First-principles data

Crystal & Symmetry & Functional & Remark & ΔE$_{f}$ [eV/atom] \\
\hline
NbCu7 & Fm-3m & DFT-r2SCAN & - & 0.24 \\
hexagonal MoPt$_{2}$S$_{4}$Se$_{2}$ & P$\bar{6}$m2, No. 187 & r2SCAN+rVV10 & - & -0.15 \\
monoclinic Ru$_{2}$Ag$_{3}$NiIr & Cm, No. 8 & DFT-PBEsol & - & 0.48 \\
tetragonal In$_{2}$Zn$_{5}$S$_{8}$ & I$\bar{4}$m2, No. 119 & GAM & doubtful: it includes the strain energy of another functional's geometry & -0.58 \\
rhombohedral AgCu$_{2}$Sn$_{3}$S$_{8}$ & R$\bar{3}$m, No. 166 & DFT (LDA) & doubtful: it includes the strain energy of another functional's geometry & -0.41 \\
PbCdSn2Se4 & Imma & MS0 & doubtful: it includes the strain energy of another functional's geometry & -0.40 \\
trigonal SnCsPBr$_{6}$ & P312, No. 149 & DFT-HSE06 & - & -0.83 \\
trigonal Tl$_{2}$PdF$_{6}$ & P$\bar{3}$m1, No. 164 & DFT (LDA) & - & -1.74 \\